First-principles data

| Formula | Case | Theory | Remark | Result |
|---|---|---|---|---|
| hydroxylated anatase TiO$_2$(001), with 4.7 terminal OH per nm², after replacing 0.8 OH per nm² by F | lateral cell area of 1.28 nm² | r2SCAN+rVV10 | - | slab VBM vs. vacuum -8.31 eV; conduction band minimum of the slab relative to vacuum -5.46 eV |
| amorphous HfO$_2$ bearing 6.7 fluorine atoms per square nanometer | full inhibitor layer of (dimethylamino)trimethylsilane (bound by SiMe3(NMe2) + F* → C2H6N* + SiC3H9F), 1.19 nm² periodic slab, molecular surface concentration 2.5 nm⁻² | r2SCAN+rVV10 | another form might fill its gaps; one patch of a glass that a learned potential made; the slab has a lower form; this layer may not form | HOMO level of the slab relative to vacuum -6.00 eV; conduction band minimum of the slab relative to vacuum -1.66 eV |
| amorphous SiO2 with 4.1 OH per nm² | inhibitor layer of methanesulfonic acid (bound by MeSO3H + OH* → CH3SO3* + H2O), 1.45 nm² cell, 0.7 molecules per nm² | r2SCAN+rVV10 | one patch of a glass that a learned potential made; the slab has a lower form | HOMO level of the slab relative to vacuum -7.89 eV; conduction band minimum of the slab relative to vacuum -1.53 eV |
| (NH$_2$ + H)/Si(100)-(2×1) (one pair on each dimer, every NH$_2$ on the same side of the row) | etch step (*Si)2(*SiH)Si(NH2) + HF(g) + H2O(g) → (*Si)2SiF(NH2) + *SiH2 + H2O(g) (HF breaking the Si-Si dimer bond, with H2O as the proton's relay), periodic slab with a lateral area of 1.18 nm² | r2SCAN+rVV10 | its k-points omit Γ, so the gap may be too wide | highest occupied level of the slab relative to the vacuum level before reaction -4.54 eV; lowest unoccupied orbital energy of the initial slab on the absolute vacuum scale -3.02 eV; vacuum-referenced energy of the slab's highest occupied state after reaction and desorption of any volatile product -4.52 eV |
| (OH + H)/Si$_{0.5}$Ge$_{0.5}$(100) (one Si–OH and one Ge–H per dimer, alternate sides of the row) | etch step (*Ge)(*GeH)(*Si)Si(OH) + H2O(g) → (*Ge)(*GeH)Si(OH)2 + *SiH (H2O breaking the Si-Si back bond), 1.22 nm² surface cell, reaction at Si breaking its 2.36 Å bond, initial-state bond distances 1.66 Å (O), 2.36 Å (Si), 2.40 Å (Ge) and 2.47 Å (Ge) | r2SCAN+rVV10 | its k-points omit Γ, so the gap may be too wide; one random arrangement of the alloy | highest occupied level of the slab relative to the vacuum level before reaction -4.73 eV; lowest unoccupied orbital energy of the initial slab on the absolute vacuum scale -3.24 eV |
| 4H-SiC(0001) covered by adsorbed hydrogen | neutral As atom on Si's site, periodic cell with a 0.98 nm² cross section | r2SCAN+rVV10 | its k-points omit Γ, so the gap may be too wide | highest occupied level of the slab (with As in the top atomic layer, without that site's H, relative to vacuum) -6.22 eV; lowest unoccupied level of the slab (with As in the top atomic layer, without that site's H, relative to vacuum) -3.15 eV |
| a-Si$_3$N$_4$ slab terminated by NH$_2$ (4.3 nm⁻²) and NH (4.3 nm⁻²) | inhibitor layer of imidazole (bound by imidazole → C3H3N2* + H*, opening a bond of the surface), 1.16 nm² periodic slab, molecular surface concentration 0.9 nm⁻² | r2SCAN+rVV10 | one patch of a glass that a learned potential made; sensitive to the site; the slab has a lower form; this layer may not form | HOMO level of the slab relative to vacuum -5.41 eV; conduction band minimum of the slab relative to vacuum -1.31 eV |
| H/4H-SiC(000$\bar{1}$) at a coverage of one H on every surface C site | etch step (*Si)3CH + HCl(g) → (*Si)2CH2 + *SiCl (HCl breaking the C-Si back bond), periodic slab with a lateral area of 0.98 nm² | r2SCAN+rVV10 | on the hexagonally stacked one of this polytype's two terraces | highest occupied level of the slab relative to the vacuum level before reaction -4.09 eV; lowest unoccupied orbital energy of the initial slab on the absolute vacuum scale -1.16 eV |
| adsorbate-free InP(110) | reaction SiH4(g) → SiH3* + H* (dissociative adsorption; SiH3 goes to the P atom and H to the In atom) at two top atoms that surface each other across a trough (bare In and bare P), periodic cell with a 1.47 nm² cross section | r2SCAN+rVV10 | its k-points omit Γ, so the gap may be too wide | highest occupied level of the slab relative to the vacuum level before the reaction -5.61 eV; position of the initial slab's lowest empty electronic state relative to E$_{vac}$ -3.66 eV |
| initially clean wurtzite ZnO(10$\bar{1}$0) surface after adsorption of 6.0 HF molecules per nm² | lateral cell area of 1.34 nm² | r2SCAN+rVV10 | a rebuilt layer, which a real surface needn't reach | slab VBM vs. vacuum -6.76 eV; conduction band minimum of the slab relative to vacuum -5.43 eV |
| H-covered Si(001)-2×1 | neutral Bi atom on Si's site, 2.36 nm² cell | r2SCAN+rVV10 | its k-points omit Γ, so the gap may be too wide; the dopant has lost some of that site's bonds | highest occupied level of the slab (with Bi in the top atomic layer, relative to vacuum) -4.97 eV; lowest unoccupied level of the slab (with Bi in the top atomic layer, relative to vacuum) -3.86 eV |
| hydroxylated m-ZrO$_2$($\bar{1}$11) (4.5 bridging OH/nm²) after adsorption of 6.0 HCl/nm² | lateral cell area of 1.33 nm² | r2SCAN+rVV10 | a rebuilt layer, which a real surface needn't reach | slab VBM vs. vacuum -7.78 eV; conduction band minimum of the slab relative to vacuum -3.87 eV |
| initially bare bixbyite-type In$_2$O$_3$(111) after O → 2 Cl exchange at 1.7 O sites per nm² | lateral cell area of 1.78 nm² | HSE06//r2SCAN+rVV10 | - | slab VBM vs. vacuum -7.86 eV; conduction band minimum of the slab relative to vacuum -5.38 eV |
| diamond(100)(2×1) + 15.8 O/nm², adsorbed on the bare symmetric-dimer surface | lateral cell area of 1.01 nm² | r2SCAN+rVV10 | a rebuilt layer, which a real surface needn't reach; r2SCAN+rVV10's magnetism here may be an artefact; this method missed its lab check on level shifts | slab VBM vs. vacuum -8.89 eV; conduction band minimum of the slab relative to vacuum -6.04 eV |
| AgCl (100) | lateral cell area of 1.81 nm² | HSE06-D3(BJ)//r2SCAN+rVV10 | the whole slab distorted, so it may not be the real surface | slab VBM vs. vacuum -6.84 eV; conduction band minimum of the slab relative to vacuum -4.13 eV |
| dimerized Ge(100)-(2×1) with one terminal Ge-Br bond per dimer atom | etch step (*Ge)2(*GeBr)GeBr + HBr(g) → (*Ge)(*GeBr)GeBr2 + *GeH (HBr breaking the Ge-Ge back bond), periodic slab with a lateral area of 1.28 nm² | r2SCAN+rVV10 | its k-points omit Γ, so the gap may be too wide | highest occupied level of the slab relative to the vacuum level before reaction -6.04 eV; lowest unoccupied orbital energy of the initial slab on the absolute vacuum scale -4.78 eV |